First-principles data

1. the gas-phase ion-pair formation e⁻ + CuCp(NMe3) → CuCp⁻ + NMe3⁺ + e⁻: PBE0-D3(BJ)//ωB97X-D3(BJ) (remark: not checked against measurements; a structure keeps a stray imaginary mode) thermochemical threshold energy at 0 K 8.23 eV
2. gas-phase dissociative electron attachment e⁻ + SbCl2(OMe) → SbCl(OMe) + Cl⁻: CCSD(T)//ωB97X-D3(BJ) (remark: not checked against measurements) thermochemical threshold energy at 0 K 0.04 eV
3. gas-phase DI channel e⁻ + NbCl5(CO) → 2e⁻ + NbCl4(CO)⁺ + Cl: PBE0-D3(BJ)//ωB97X-D3(BJ) (remark: not checked against measurements) thermochemical threshold energy at 0 K 10.62 eV
4. gas-phase dissociative ionization e⁻ + Cu(NEt2) → Cu⁺ + NEt2 + 2 e⁻: r²SCAN-D4//ωB97X-D3(BJ) (remark: not checked against measurements) thermochemical threshold energy at 0 K 10.28 eV
5. dissociative ionization of gaseous Be(OH) to Be + OH⁺ + 2 e⁻ by electron impact: PBE0-D3(BJ)//ωB97X-D3(BJ) (remark: not checked against measurements) thermochemical threshold energy at 0 K 17.62 eV
6. gas-phase DI channel e⁻ + RhHCl → 2e⁻ + RhH⁺ + Cl: B2GP-PLYP-D3(BJ)//ωB97X-D3(BJ) (remark: not checked against measurements) thermochemical threshold energy at 0 K 11.63 eV
7. gas-phase ion-pair formation e⁻ + SiMe3(NMe2) → SiMe2(NMe2)⁺ + CH3⁻ + e⁻: PBE0-D3(BJ)//ωB97X-D3(BJ) (remark: not checked against measurements) thermochemical threshold energy at 0 K 9.26 eV
8. gas-phase dissociative electron attachment e⁻ + Ir(MeCp)(cod) → Ir(cod) + MeCp⁻, cod: 1,5-cyclooctadiene: PBE0-D3(BJ)//ωB97X-D3(BJ) (remark: not checked against measurements) thermochemical threshold energy at 0 K 3.36 eV